First-principles data

| Compound | Symmetry | System | Method | Minimum energy found with respect to the nearest pair for charge -1 and defect–defect distance 3.84 Å [eV] | Minimum energy found with respect to the nearest pair for charge -1 and defect–defect distance 4.02 Å [eV] | Minimum energy found with respect to the nearest pair for charge -1 and defect–defect distance 4.24 Å [eV] | Minimum energy found with respect to the nearest pair for charge -1 and defect–defect distance 4.36 Å [eV] | Minimum energy found with respect to the nearest pair for charge -1 and defect–defect distance 4.45 Å [eV] | Minimum energy found with respect to the nearest pair for charge -1 and defect–defect distance 4.49 Å [eV] |
|---|---|---|---|---|---|---|---|---|---|
| monoclinic HfO2 | P21/c | N on O's site next to Ti on Hf's site | r²SCAN | 0.13 | 0.18 | 0.17 | 0.18 | 0.15 | 0.07 |